Simulation summary

[optB88-vdW//r2SCAN+rVV10] a-SiO2 (4.1 OH/nm²), MoO2Cl2 adsorbed on a full inhibitor layer of tris(dimethylamino)(methyl)silane (bound by SiMe(NMe2)3 + H* → SiC5H15N2* + C2H7N; 1.4 per nm²), less one molecule per cell,, supercell area of 1.45 nm² (remark: not checked against measurements; one patch of a glass that a learned potential made; the slab has a lower form): molecular adsorption energy (negative if bound) = -0.90 eV
[scalar-relativistic LDA] free pair of neutral neon and rhodium atoms, lowest-energy state found, classical scattering from the repulsive branch, as a function of c.m. collision energy (remark: not checked against measurements): cross section for momentum transfer at an energy of 100 eV = 3.11 Å², cross section for momentum transfer at an energy of 300 eV = 1.82 Å², cross section for momentum transfer at an energy of 1000 eV = 0.923 Å², cross section for momentum transfer at an energy of 3000 eV = 0.434 Å²
[r2SCAN+rVV10//rev-vdW-DF2] the reaction Co(Me-amd)2(g) + 4 SiH3Cl(g) → CoSi2(s) + HMe-amd(g) + CH3NCNCH3(g) + 2 SiCl2(g) + 1/2 C2H4(g) + 6 H2(g), HMe-amd: N,N'-dimethylacetamidine, Me-amd: N,N'-dimethylacetamidinate (remark: this method missed its lab check, putting depositions too far uphill): electronic energy change of the reaction, ΔE = 2.32 eV, reaction free energy at 200 °C with each gas at 1 bar = -1.21 eV, reaction free energy at 300 °C with each gas at 1 bar = -1.87 eV, reaction free energy at 400 °C with each gas at 1 bar = -2.53 eV
[DFT-r2SCAN] amorphous 2:2:1 indium-gallium-zinc oxide, O atom (bonded to 1 In, 1 Ga and 1 Zn; 3.16 Å from the defect) at interstitial H (charge +1; as a hydroxyl; nearest metals Zn at 2.4 Å, Zn at 2.4 Å, In at 2.7 Å, In at 3.4 Å and Ga at 3.5 Å) (remark: such values missed their lab check; a learned potential made the glass): ¹⁷O quadrupole coupling constant (C_Q) = 6.03 MHz, electric field gradient asymmetry parameter = 0.43
[r2SCAN+rVV10//rev-vdW-DF2] Si-terminated TiSi(210) (lattice constants b < c < a) with adsorbed CH3CH2CH2C (remark: the same calculation in rev-vdW-DF2 missed its lab check): formation energy with CH4(g) and H2(g) as reference states = 3.10 eV
[ωB97M-V/SMD//B3LYP-D4] the second intermediate in the aqueous cleavage of the Si-O bond of Si(OH)3-OGa(OH)2(H2O) (a cluster model of a silicate of Ga) by water, 3 further explicit waters, in pure water, associative path; at this point: adduct: Wiberg bond order between the central Si and the leaving O = 0.41, intrinsic atomic orbital (IAO) charge on the Si center = 1.88 e, charge of the departing O atom in the intrinsic atomic orbital basis = -0.84 e
[ωB97M-V//ωB97X-D3(BJ)] dissociation of RhOI2 into RhI2 and O in the gas phase (remark: not checked against measurements; unsure, as CCSD(T) disagrees; a ground state's spin is unsure): ΔE_diss(0 K) = 3.31 eV
[HSE06-D3(BJ)//r2SCAN+rVV10 with a ωB97M-V cluster correction] Cl-covered Si(001)-2×1, reaction GeCl2(g) + Cl* → GeCl3* (insertion in a surface bond) at a surface Ge atom next to Si, 2.36 nm² cell (remark: not checked against measurements): adsorption energy prior to reaction (negative values indicate binding) = -0.42 eV, reaction energy ΔE (separated reactants → product) = -0.65 eV